Crystal; Symmetry; Case; Functional; Remark; Energy of formation [eV]
SnLa4AsS2; P2/m, monoclinic; neutral La vacancy (next to 1 As, 3 S and 2 Sn), 32-atom supercell, referenced to the pure elements; hybrid DFT (HSE06); doubtful: it includes the strain energy of another functional's geometry; 4.06